First-principles data

SrPbZr2O6 [Pmm2], +0.5% axial strain in the [010] direction / DFT-PBEsol / mean atomic volume 14 Å³ per atom
ZrVS4 [P-6m2] / DFT-r2SCAN (remark: doubtful) / magnetic moment 0.2 μB per atom